Calculated properties

r²SCAN+rVV10 gives Sc4PdCu2Ga (R-3m) a density of states within about 0.2 eV of the Fermi level of 0.677 states/eV per atom.
HISS gives CrIr5 (P4/mmm) a density of states within about 0.2 eV of the Fermi level of 0.569 states/eV per atom.
DFT-PBEsol gives the (10-10) surface plane of CaAg2Ga (R-3m) (5.2 Å film) (remark: doubtful) a density of states within about 0.2 eV of the Fermi level of 0.499 states/eV per atom.
DFT-PBEsol gives the (010) surface plane of Fe2CoNi3 (Cmmm) (10.4 Å film) a density of states within about 0.2 eV of the Fermi level of 0.790 states/eV per atom and a largest spin moment on one atom of 2.981 μB.
DFT-HSE06 gives Y3Cu4Si2 (C2/m) a density of states within about 0.2 eV of the Fermi level of 0.303 states/eV per atom.
DFT-r2SCAN gives a slab model of the (10-10) surface of Ti2Rh3Cu (about 7 Å thick ({211} on the underlying cubic axes)) a density of states within about 0.2 eV of the Fermi level of 0.738 states/eV per atom.
DFT (LDA) predicts that HfAsP (P4/nmm) has a density of states within about 0.2 eV of the Fermi level of 0.345 states/eV per atom.
DFT (LDA) gives the (110) surface of BaIrIn2 (Cmcm) (8.2 Å film) a density of states within about 0.2 eV of the Fermi level of 0.792 states/eV per atom.
r²SCAN+SOC predicts that the (110) surface plane of Nb3Ru4Al (P4/mmm) (4.3 Å film) has a density of states within about 0.2 eV of the Fermi level of 0.801 states/eV per atom.
DFT-HSE06 gives the (100) surface plane of BaZn2InSn (P4/nmm) (4.6 Å film) a density of states within about 0.2 eV of the Fermi level of 0.487 states/eV per atom.
WC gives the (0001) surface plane of Pd2Sn3 (P63/mmc) (19.5 Å film) a density of states within about 0.2 eV of the Fermi level of 0.453 states/eV per atom.
DFT-PBEsol gives Hf2Se3 (P21/m) a density of states within about 0.2 eV of the Fermi level of 0.444 states/eV per atom.
DFT-PBEsol gives LaRhCuZn (R3m) a density of states within about 0.2 eV of the Fermi level of 0.498 states/eV per atom, a mean Fermi velocity of 4.221 10⁵ m/s, a shear modulus (Hill average) of 29.57 GPa, a Young's modulus (Hill average) of 79.45 GPa, an elastic constant C11 of 135.9 GPa and an elastic constant C12 of 64.57 GPa.
SG4 predicts that the (100) surface plane of HfNiGe (Pnma) (12.9 Å film) has a density of states within about 0.2 eV of the Fermi level of 0.478 states/eV per atom.
DFT (LDA) predicts that Y2Ga2Se (R-3m) has a density of states within about 0.2 eV of the Fermi level of 0.239 states/eV per atom.
HSE12s predicts that Fe5Pt2PdNi2 (Pmmm) (remark: doubtful: the cells may be in different spin or electronic states, so their differences needn't come from the stated change) has a density of states within about 0.2 eV of the Fermi level of 0.300 states/eV per atom, a spin polarisation near the Fermi level of -37.98 % and a largest spin moment on one atom of 3.625 μB.
mTASK predicts that a slab model of the (10-10) surface of MgIr2Sn2 (about 12 Å thick (on the ordered crystal's own axes), with Pt for the outermost Ir) has a density of states within about 0.2 eV of the Fermi level of 0.342 states/eV per atom.
vdW-DF3-opt2 predicts that a slab model of the (10-10) surface of Sc3Pt2 (about 12 Å thick, with Pd for the outermost Pt) has a density of states within about 0.2 eV of the Fermi level of 0.851 states/eV per atom.
EV93 gives the (10-10) surface plane of Zr2CoGa3 (P63/mmc) (9.0 Å film) a density of states within about 0.2 eV of the Fermi level of 0.942 states/eV per atom.
DFT-r2SCAN gives the (10-10) surface plane of Zr3Ir2AuAl3 (P-62m) (6.3 Å film) a density of states within about 0.2 eV of the Fermi level of 0.791 states/eV per atom.
DFT-PBEsol gives the (101) surface plane of WRu5Al4 (P4/mmm) (11.7 Å film) a density of states within about 0.2 eV of the Fermi level of 0.697 states/eV per atom.
MS-B86bl predicts that the (110) surface plane of Ca3Mg4Sc (P4/mmm) (5.3 Å film) (remark: doubtful) has a density of states within about 0.2 eV of the Fermi level of 0.991 states/eV per atom.
DFT-PBEsol predicts that the (100) surface plane of Hf2Mo3Si4 (P21/c) (12.5 Å film) has a density of states within about 0.2 eV of the Fermi level of 0.621 states/eV per atom.
DFT-PBEsol predicts that the (0001) surface plane of Sr2Ca2Zn3 (R-3m) (8.8 Å film) has a density of states within about 0.2 eV of the Fermi level of 0.808 states/eV per atom.
HSE06+D3(BJ) predicts that an atomically thin sheet of Ta2WS5Se (Cm) (2 layers) has a density of states within about 0.2 eV of the Fermi level of 0.439 states/eV per atom.
DFT-PBEsol predicts that the (110) surface of GdRhSi (Pnma) (7.3 Å film) has a density of states within about 0.2 eV of the Fermi level of 0.871 states/eV per atom, a spin polarisation near the Fermi level of -4.92 % and a largest spin moment on one atom of 7.003 μB.
DFT (LDA) gives the (110) surface of Ru2CoNi2Al5 (P4mm) (4.2 Å film) a density of states within about 0.2 eV of the Fermi level of 0.963 states/eV per atom.
HISS predicts that the (110) surface of Y4ScAu5 (P4/mmm) (4.9 Å film) has a density of states within about 0.2 eV of the Fermi level of 0.757 states/eV per atom.
DFT-r2SCAN gives the (110) surface of Sc3Te2Se2 (C2/m) (3.7 Å film) a density of states within about 0.2 eV of the Fermi level of 0.811 states/eV per atom.
DFT-HSE06 gives the (110) surface plane of RuPdP (F-43m) (5.9 Å film) a density of states within about 0.2 eV of the Fermi level of 0.323 states/eV per atom.
SG4 predicts that LaPdP (P63/mmc) has a density of states within about 0.2 eV of the Fermi level of 0.362 states/eV per atom.
DFT-PBEsol gives a slab model of the (110) surface of RuPtP (about 8 Å thick) a density of states within about 0.2 eV of the Fermi level of 0.543 states/eV per atom.